DFT results

- FeRh(100)/TiO2(100) [P42/mnm] stack: r2SCAN+rVV10 with HSE06 band edges (remark: this method failed a lab check: a barrier's change between two metals on one substrate) n-type Schottky barrier 0.465 eV, p-type Schottky barrier 2.91 eV
- ZnIn2Te4(100)/InP(100) heterojunction, lattice match 2: r2SCAN+rVV10 with HSE06 band edges valence band offset (ZnIn2Te4 relative to InP) 0.398 eV, conduction band offset (ZnIn2Te4 relative to InP) 0.463 eV
- GaN–a-B0.9La0.1O1.5 interface: r2SCAN with hybrid band edges (remark: a learned potential made the glass) valence band offset (GaN relative to B0.9La0.1O1.5) 1.63 eV
- GaN–a-Al0.9Pr0.1O0.91N0.39 interface: DFT-r2SCAN (remark: a learned potential made the glass) insulator density 3.41 g/cm^3, insulator ε∞ 3.33
- La2O2Te(101)/CaO(100) heterojunction: r2SCAN+rVV10 with HSE06 band edges valence band offset (La2O2Te relative to CaO) 2.14 eV, conduction band offset (La2O2Te relative to CaO) -0.559 eV
- δ-NbN(100) deposited on GaO2H(100): r2SCAN+rVV10 (remark: this method failed a lab check: work of separation) separation work 1.28 J/m^2
- KTaO3/YScO3 on KTaO3(001): a dielectric-dependent hybrid+SOC valence band offset (KTaO3 relative to YScO3) -0.0436 eV, calculated energy gap of KTaO3 3.77 eV, calculated energy gap of YScO3 6.53 eV
- BaY2F8 (BYF) (C2/m): DFT-r2SCAN smallest commensurate supercell area on 4H-SiC(0001) with strain ≤ 2% 189 Å², misfit strain for the best simple match to 4H-SiC(0001) 11.8 %